Computed values

| crystal | theory | remark | TS Si···I distance (bond cleavage) [Å] | magnitude of the TS imaginary frequency with the slab atoms held fixed [cm⁻¹] | net QTAIM charge on the adsorbate in the transition state [e] | ZPE(TS) − ZPE(reactant state) [eV] |
|---|---|---|---|---|---|---|
| the reaction SiI3OCH3* → SiI2OCH3* + I* on Si-terminated NbSi2(10-12) | rev-vdW-DF2 | further bonds break past the saddle | 2.76 | 26 | -0.34 | -0.03 |
| reaction cyclo[CH(SiI₂)CHCHCHCH]* → cyclo[CH(SiI)CHCHCHCH]* + I* on Si-terminated C49-TiSi₂(021) (axes a < c < b) | rev-vdW-DF2 | - | 2.71 | 29 | -1.39 | 0.01 |